Calculated properties

[r2SCAN+SOC] V5Al (C2/m), titanium at the vanadium position (site 2 of 3), 1 in 20: N(E) within ~0.4 eV of E_F = 1.017 states/eV per atom
[PBEsol] RbTlZn2Sb2 (P-3m1), (11-20) facet, 4.5 Å film: ionization energy = 4.05 eV
[vdW-DF2] Rh2O3(II)-type Al2O3, antimony at the aluminum position, 1 in 16 (remark: doubtful: it includes the strain energy of another functional's geometry): substitutional energy = 7.79 eV
[r2SCAN] VFe4AlSi2 (R-3m), zirconium at the vanadium position, 1 in 4: lattice parameter a = 3.953 Å, c = 19.43 Å, average distance from the dopant site to its 8 nearest neighbors = 2.488 Å, ΔV_atom/V_atom = 2.591 %
[HSE06] La2ZrO5 (Cmcm), yttrium at the lanthanum position, 1 in 8: calculated widest gap in the density of states around E_F = 5.175 eV, calculated energy of the lowest unoccupied state relative to the highest occupied state = 5.175 eV
[HSE06] Lu5Ga3O (Fmmm), neutral Ga vacancy (14-fold site), 36-atom cell: N(E) within ~0.4 eV of E_F = 0.470 states/eV per atom
[PET-OMat-S (machine-learned potential)] CaFeGe2O6 (C2/c): volume per atom = 12.7 A^3/atom
[HSE06] Ba2GaSn6 (Fm-3m): N(E) within ~0.4 eV of E_F = 0.414 states/eV per atom
[HSE06] hexagonal Cu3P: N(E) within ~0.4 eV of E_F = 0.073 states/eV per atom
[mBEEF] trirutile MgBi2O6, manganese at the bismuth position, 1 in 8: cell spin magnetic moment = 2.015 μB, maximum local spin moment = 2.807 μB
[PBEsol] monoclinic LaNbO4, cadmium at the niobium position, 1 in 4: substitutional energy = 11.63 eV
[r2SCAN] Ta3NbP8 (P1): ρ_calc = 7.657 g/cm^3, avg. NN distance r_NN = 2.454 Å, lattice parameter a = 4.726 Å, b-axis lattice constant = 6.586 Å, c = 6.812 Å, mean Nb–neighbor distance (11 nearest neighbors) = 2.760 Å
[r2SCAN] wurtzite-derived CdGeN2, (010) facet, 6.9 Å film: calculated minimum direct energy gap = 1.623 eV
[r2SCAN] scheelite-type KRuO4, (100) facet, 8.5 Å film: workfunction = 5.18 eV
[HISS] Ca2MnI6 (R-3): net magnetic moment μ = 0.56 μ_B/atom
[HSE06] ScMnFe2C (P4/mmm), boron at the carbon position, 1 in 8: N(E) within ~0.4 eV of E_F = 0.337 states/eV per atom, spin polarization P close to the Fermi level = -31.39 %, cell spin magnetic moment = 37.35 μB, maximum local spin moment = 3.645 μB
[r2SCAN] MnTa2F12, sheet: ionization energy = 7.53 eV
[r2SCAN-L] Y3Sc2In2N7 (R3m), titanium at the yttrium position (site 1 of 3), 1 in 9: calculated widest gap in the density of states around E_F = 0.936 eV, calculated energy of the lowest unoccupied state relative to the highest occupied state = 0.000 eV
[HSE06] FePtPdNi (I-4m2), (100) facet, 7.6 Å film: net magnetic moment μ = 1.28 μ_B/atom
[DD-PBE0] NaLaHf2O6 (Imm2), Zr substituting for Hf, 1 in 8: calculated widest gap in the density of states around E_F = 6.227 eV, calculated energy of the lowest unoccupied state relative to the highest occupied state = 6.227 eV
[r2SCAN] Ga6PAs2Sb3 (Cm), neutral gallium vacancy defect (next to 2 As and 2 Sb), 36-atom cell, from the pure elements (remark: doubtful): formation energy = 2.56 eV
[PET-OMAD-S (machine-learned potential)] V4InAlC2 (P-6m2): volume per atom = 12.3 A^3/atom
[PBEsol] TaMo6 (I4/mmm), (100) facet, 7.9 Å film: workfunction = 4.04 eV
[PBEsol] Pd2CdIn5 (Amm2): calculated bandgap = 0.00 eV